Computed values

the Zn-Au-Ag compound ZnAuAg<sub>3</sub> in #8 was studied in MACE-MPA-0 (machine-learned potential), where its formation energy equals -0.1 eV per atom.
Cd4HgSeTe4 in I-4 was studied in r2SCAN, where its formation energy equals -0.5 eV per atom.
BiSbSe<sub>3</sub> in #8 was studied in r2SCAN (remark: doubtful: it includes the strain energy of another functional's geometry), where its formation energy equals -0.3 eV per atom.
Measurements on Sb2S3 (Pnma) find a formation enthalpy of -151.4 kJ/mol (stibnite, 298.15 K). Within MACE-MPA-0 (machine-learned potential), orthorhombic Sb<sub>2</sub>S<sub>3</sub> (remark: doubtful: it includes the strain energy of another functional's geometry) is found to have a formation energy of -0.2 eV per atom.
Within PET-MAD-S 1.6 (machine-learned potential), Zr<sub>2</sub>PdS<sub>6</sub> (zirconium palladium sulfide) in #2 (remark: doubtful: it relaxed to a cell whose proportions differ from the given one's by over 8%) is found to have a formation energy of -1.2 eV per atom.
Within MACE-MPA-0 (machine-learned potential), MgRh2Si in Fm-3m is found to have a formation energy of -0.8 eV per atom.
Within PET-OMat-S (machine-learned potential), the Sc-Ir-Co compound Sc<sub>4</sub>IrCo<sub>2</sub> in #166 is found to have a formation energy of -0.5 eV per atom.
Within r²SCAN-L, the Pd-Ag compound PdAg<sub>3</sub> in #194 (remark: doubtful: it includes the strain energy of another functional's geometry) is found to have a formation energy of -0.1 eV per atom.
Ba<sub>3</sub>SiCl<sub>2</sub> in #71 was studied in HSE06 (remark: doubtful: it includes the strain energy of another functional's geometry), where its formation energy equals -1.6 eV per atom.
the Zr-Ti compound ZrTi<sub>5</sub> in #189 was studied in r²SCAN+rVV10 (remark: doubtful: it includes the strain energy of another functional's geometry), where its formation energy equals 0.0 eV per atom.
SrOs<sub>2</sub>O<sub>6</sub> (strontium osmium oxide) in #162 was studied in SCAN+rVV10 (remark: doubtful: it includes the strain energy of another functional's geometry), where its formation energy equals -1.6 eV per atom.
Within SCAN+rVV10, the Hf-Zr-Rh compound HfZr<sub>2</sub>Rh<sub>3</sub> in #71 (remark: doubtful: it includes the strain energy of another functional's geometry) is found to have a formation energy of -1.0 eV per atom.